compound & system & theory & remark & C_Q(¹⁷O) [MHz] \\
\hline
amorphous InGaZnO4 of low density (5.24 g/cm³) & O atom (bonded to 2 Ga and 1 Zn at 1.83 to 1.89 Å), defect-free, quenched sample 4 & r²SCAN with semicore states & such values missed their lab check; a learned potential made the glass & 4.69 \\